DFT results

r2SCAN+rVV10 predicts that a W atom (bonded to 6 Cl, and to O of the surface) of intact adsorbed WCl6 on amorphous HfO2 with 6.7 OH per nm² (coverage 0.84 per nm²) (remark: one small patch, and a learned potential made the glass; at best metastable, as a reacted form is lower; a bond of the surface opens) has a smallest bond length d(W–Cl) of 2.31 Å, a longest W–Cl bond of 2.53 Å, a d(W–O_surf) of 1.78 Å and a height h above the top non-H atom of the adsorbate-free slab of 0.5 Å.